Crystal; Space group; System; Method; Remark; Result
Si(001)-(2×1) with all other surface sites capped by Br; -; reaction BH3(g) → BH2* + H* (dissociative adsorption) at the two atoms of one dimer (bare Si and bare Si), 2.36 nm² surface cell; rev-vdW-DF2//r²SCAN+rVV10; "r2SCAN+rVV10 missed its lab check on barriers; a higher saddle may lie on the way; the saddle covers only a later part of the step; the saddle covers only part of the step"; ΔE‡_rev 0.07 eV
reaction NiCl2(g) + SiH3Cl(g) → NiSi(s) + Cl2(g) + H2(g) + HCl(g); -; -; CCSD(T) with measured sublimation enthalpies and rev-vdW-DF2's formation energy of the solid; -; reaction enthalpy at 298 K 0.22 eV
gaseous InH(NH3); -; name: amminehydridoindium; binary-encounter-Bethe (BEB) theory on G0W0 levels//ωB97X-D3(BJ); not checked against measurements; "electron-impact TICS at 8 eV 0.392 Å²; electron-impact TICS at 10 eV 1.25 Å²; electron-impact TICS at 12 eV 2.12 Å²; electron-impact TICS at 15 eV 3.36 Å²; electron-impact TICS at 20 eV 5.02 Å²; electron-impact TICS at 30 eV 7.25 Å²"
(001)-oriented polar orthorhombic Hf0.5Zr0.5O2 (space group Pca2_1) between short-circuited (110)-oriented molybdenum electrodes; -; 8 cation planes thick, ordered alloy, bcc Mo strained to fit the film, abrupt single-domain model, polarization counted from cubic fluorite, with 1 O added for each outermost cation at its top interface, at the bottom electrode; PBEsol with a finer k-mesh on r²SCAN+rVV10 geometries; "the same calculation in r2SCAN+rVV10 missed its lab check; includes any change in the interface's bonding"; electron barrier change ΔΦn upon polarization switching (away from the electrode minus toward it) 0.08 eV
the gas-phase ion-pair formation e⁻ + TiF4(AsH3) → TiF3(AsH3)⁺ + F⁻ + e⁻; -; -; CCSD(T)//ωB97X-D3(BJ); "not checked against measurements; some of this molecule's thresholds have a large triples correction"; reaction threshold energy from thermochemistry at 0 K 9.57 eV
hexagonal La2O3; P-3m1; Y substitutional on La adjacent to an Al substitutional on La, charge -1, spin 1/2, about Cs symmetry, nucleus: La with 7 O at 2.36 to 2.72 Å, 6.96 Å from the atom with the most spin; DD-PBE0 on HSE06 geometries; the isotropic part lacks core polarization; "¹³⁹La Fermi contact hyperfine coupling 12.5 MHz; b(¹³⁹La) (A∥ = a_iso + 2b) -0.29 MHz"
Mg-Hf co-doped h-BN-like GaN (8.33% Mg, 8.33% Hf of cation sites), constrained to be planar; -; pinned to the wurtzite polymorph's (0001) surface mesh, biaxial in-plane strain of -2%, cation disorder from a single Ga40Mg4Hf4N48 SQS; LDA; not checked against measurements; "cell length a 3.139 angstrom; c-axis lattice parameter 5.161 angstrom"
InN (space group P63mc) doped with 2.0×10²¹ cm⁻³ Si (6.25% of the In sublattice); -; periodic neutral impurities, r2SCAN lattice of the undoped host, spin-orbit coupling neglected; LAK on r²SCAN geometries; the same calculation in HSE06 missed its lab check; "optical effective mass along the c axis (undoped host, rigid bands, same electron concentration) 0.532 m_e; optical mass tensor component normal to c for undoped host bands rigidly filled to the same electron density 0.569 m_e"
scandium-doped R3m InGaZnO4 with a dopant concentration of 1.4×10²¹ cm⁻³ (11.1% of the indium sites); -; crystal with separate Ga and Zn layers, neutral dopants in a periodic supercell, undoped r2SCAN lattice parameters, without SOC; LAK on r²SCAN geometries; not checked against measurements; impurity potential seen by electrons 1.51 eV from EC at a crystal momentum transfer of 0.73 Å⁻¹ (rms matrix element × V_cell) 42 eV Å³
amorphous In-Ga-Zn-O (In:Ga:Zn = 10:1:1); -; O atom (neighbours In at 2.06 Å (which has 5 O), In at 2.11 Å (5 O), In at 2.15 Å (5 O)), sample 5, generated by quenching, no defect introduced, smeared by 1 eV, energy axis anchored to the peak position measured for ZnO; r²SCAN with a full core hole; "not checked against measurements; a learned potential made the glass"; "cross section at the 1st of 3 maxima in the O K-edge NEXAFS spectrum 0.82 Mb; O K-edge absorption cross section at the 2nd of 3 peaks 0.79 Mb; photoabsorption cross-section σ at the 3rd of 3 O K-edge peaks 0.41 Mb"
amorphous In-Ga-Zn-O (In:Ga:Zn = 1:3:6); -; "O atom (neighbours Zn at 1.85 Å (which has 3 O), In at 2.07 Å (4 O), Zn at 2.16 Å (4 O), Zn at 2.18 Å (5 O); 3.18 Å from the defect) at an O vacancy holding one H (charge 0; as H on metal; the missing O was bonded to 2 Ga and 2 Zn; nearest metals Ga at 1.8 Å, Ga at 2.1 Å, Zn at 2.5 Å, Zn at 2.9 Å and Zn at 2.9 Å)"; HSE06 on r²SCAN geometries; "a learned potential made the glass; this form is never the stable one in HSE06"; "spin-up minus spin-down s-electron count in the atomic PAW sphere 0.006 electrons; on-site p spin magnetisation within the PAW radius 0.076 electrons"
diamond (C); -; Ga on a lattice site, charge 0, spin 1/2, about C3v symmetry, nucleus: C with 4 C at 1.52 to 1.56 Å, 4.17 Å from the atom with the most spin, mean of 3 alike; r²SCAN on HSE06 geometries; -; local spin population from Voronoi analysis 0.016 electrons
gas-phase protolysis MnCp2 + HI → MnCpI + CpH; -; -; transition-state theory with Eckart tunneling on PBE0-D3(BJ)//ωB97X-D3(BJ); "the same calculation in ωB97M-V missed its lab check on rates; a ground state's spin is unsure"; "log10 rate constant (cm3 molecule-1 s-1, 100 °C, high-P limit) -14.0; log10 rate constant (cm3 molecule-1 s-1, 200 °C, high-P limit) -13.8; log10 rate constant (cm3 molecule-1 s-1, 300 °C, high-P limit) -13.6; log10 rate constant (cm3 molecule-1 s-1, 400 °C, high-P limit) -13.5"
Mo3Al; Pm-3n; suspended 0.81 nm diameter [110]-oriented nanowire, wire stoichiometry Al6Mo18, 24 atoms in the 1D unit cell; PBEsol on rescaled r²SCAN geometries; not checked against measurements; "excess energy with respect to bulk at 0 K 1.469 eV/atom; effective surface energy γ_eff at 0 K (excess energy per nominal area) 3.19 J m-2"
freestanding HfO2 membrane with (101) faces and 6 cation layers, derived from the tetragonal P42/nmc polymorph; -; indexed on a 3.6 × 3.6 × 5.2 Å cell, with 2 H2O taken up on each face, doped with 2 N for O and 1 O vacancy per 45 Å² cell, dopants in the second cation layer at the face with the lower vacuum level before doping; one-shot HSE06 on r²SCAN+rVV10 orbitals and geometries; "not checked against measurements; includes the doped film's leaving its phase"; N dopant formation energy with NH3 as the source and H2O as the sink 2.367 eV per N
2H-MoSe2 (P63/mmc) with Br on 2.08% of the Se sites (6.7×10²⁰ cm⁻³); -; bulk layered crystal, periodic array of neutral dopants, at the undoped r2SCAN+rVV10 lattice, no spin-orbit coupling; r²SCAN on r²SCAN+rVV10 geometries; the same calculation in HSE06 missed its lab check; "optical effective mass for the same electron doping modeled by a rigid Fermi-level shift in the undoped host 0.677 m_e; unscreened plasma energy of the undoped host in the rigid-band approximation at the same electron concentration 1.17 eV"